Simulation summary

Q: What does r²SCAN give for Fe2 Ir3 in No. 166?
A: The B0 is 275 GPa.

Task: estimate the r²SCAN result for Li2 Ni2 Si1 in No. 166.
Answer: B0 74 GPa